ordered W0.75Mo0.25Se2 (space group P-6m2), +2.4% (0001) biaxial strain / r2SCAN+rVV10 / energy relative to the unstrained cell: 16.82 meV/atom / mean in-plane stress, positive in tension: 5.241 GPa
Ag2AuTlTiSe4 (space group P-42m) / HSE12 / electron effective mass: 1.06 m_e
SiCN2 (space group Pmn21) / mTASK / calculated smallest direct gap: 3.179 eV
RbCdBiF6 (space group P312) / HSE / calculated band gap: 5.97 eV
LaYCu2Ge2 (space group P-3m1) / rev-vdW-DF2 (remark: doubtful: it includes the strain energy of another functional's geometry) / formation energy: -0.68 eV/atom
InAl2GaBAs5 (space group Cm), +2% (001) biaxial strain / r²SCAN (remark: without LO-TO splitting) / highest zone-center phonon: 577 cm-1
SrLaCu2Sb2 (space group P-3m1) / GGA-PBEsol / formation energy: -0.76 eV/atom
ZrInSeS (space group R3m) / GGA-PBEsol / lowest optical phonon at the zone centre (negative if imaginary): 23.02 cm⁻¹
In3GaAl2As6 (space group Pmm2) / GW (G0W0 from r2SCAN) / calculated smallest direct gap: 1.268 eV
HfAuCoZn (space group F-43m) / HSE (remark: not the ground state) / density of states within about 0.2 eV of the Fermi level: 0.193 states/eV per atom / spin polarisation near the Fermi level: 56.86 % / shear modulus (Hill average): 53.27 GPa / Young's modulus (Hill average): 142.0 GPa / elastic constant C11: 173.6 GPa / elastic constant C12: 125.2 GPa
ordered Ba0.8Sr0.2Te (space group R-3m) / optB88-vdW / electron effective mass: 0.38 m_e
VInSbF6 (space group P3) / r²SCAN / lowest optical phonon at the zone centre (negative if imaginary): 75.86 cm⁻¹
Cu2HgSnSe2Te2 (space group Fmm2) / HSE / volume: 27.7 Å³/atom
Ta2MoCN2 (space group Pm) / GGA-PBEsol / lowest optical phonon at the zone centre (negative if imaginary): 134.6 cm⁻¹ / electron-phonon coupling constant λ: 0.214 / electrons' mean free path at 300 K: 15.19 nm
SrH2PbO2BrCl (space group Cm), +3% axial strain in the [100] direction / HSE / calculated band gap: 4.34 eV
Al4Te3S (space group Cm) / rVV10 / calculated band gap: 0.70 eV
SnFe3Ge2 (space group P6/mmm) / MS0 / volume: 15.3 Å³/atom
ordered In0.5Ga0.5S0.5Se0.5 (space group P3m1), +1.5% (0001) biaxial strain / PBEsol on HSE06 bands with spin–orbit coupling / electron mobility at 300 K (mean over directions): 550.2 cm²/(V s) / electron mobility at 300 K (in the strained plane, on average): 494.4 cm²/(V s) / electron mobility at 300 K (normal to the strained plane): 661.8 cm²/(V s) / hole mobility at 300 K (mean over directions): 83.06 cm²/(V s) / hole mobility at 300 K (in the strained plane, on average): 29.39 cm²/(V s) / hole mobility at 300 K (normal to the strained plane): 190.4 cm²/(V s)
LaYGa2Si2 (space group P-3m1) / GGA-PBEsol / lowest optical phonon at the zone centre (negative if imaginary): 63.23 cm⁻¹ / resistivity from phonons at 300 K (in the basal plane): 22.46 μΩ cm / resistivity from phonons at 300 K (along c): 38.13 μΩ cm / electron-phonon coupling constant λ: 0.198 / electrons' mean free path at 300 K: 12.84 nm
HfIn2 (space group P4/mmm) / r²SCAN / density of states within about 0.4 eV of the Fermi level: 0.627 states/eV per atom
Y2ScPt6Pd3 (space group C2/m), +1.5% (010) biaxial strain / PET-MAD-S 1.6 (machine-learned potential) (remark: without LO-TO splitting) / highest zone-center phonon: 203 cm-1
NaIrS2 (space group P63/mmc) / v2-sregTM / electron effective mass: 0.37 m_e
ruthenium monophosphide (space group Cmcm) / HSE / calculated band gap: 0.00 eV
Pb4GeSn3 (space group Cmm2), +3.6% uniaxial strain along [001] / r2SCAN+SOC / density of states within about 0.2 eV of the Fermi level: 0.152 states/eV per atom / energy relative to the unstrained cell: 4.381 meV/atom / uniaxial stress, positive in tension: 1.087 GPa